Simulation summary

TaNb<sub>2</sub>N<sub>3</sub> (P6<sub>3</sub>/mmc)
functional: r2SCAN
net magnetic moment μ: 0.00 μ_B/atom

(001)-oriented MgRuRhIrGeSi surface (Pnma)
functional: r2SCAN
remark: on (001), O next to Mg, H to Ir
r2SCAN E<sub>act</sub> for H<sub>2</sub>O_ads dissociation: 0.67 eV
energy of the H<sub>2</sub>O dissociation transition state with the r2SCAN functional: -0.11 eV

Zr<sub>4</sub>C<sub>3</sub>As (P6<sub>3</sub>/mmc)
functional: r2SCAN
net magnetic moment μ: 0.00 μ_B/atom

Ce<sub>2</sub>Mo<sub>3</sub>O<sub>12</sub> (C2/c)
functional: r2SCAN
V/N: 14.8 Å³ per atom

hexagonal neodymium(III) hydroxide
functional: r2SCAN
shear modulus of elasticity: 25 GPa
Young's modulus (Y): 67 GPa

V2CN (P63/mmc)
functional: r2SCAN
heat of formation: -0.89 eV per atom

scandium chromite (Pnma)
functional: r2SCAN
density ρ: 4.85 g/cm³
energy relative to competing phases: 23 meV/atom
cohesive energy (E<sub>coh</sub>): 6.32 eV per atom

(210)-oriented Na<sub>8</sub>Ca surface (I4/mmm)
functional: r2SCAN
surface energy per unit area: 0.26 J m-2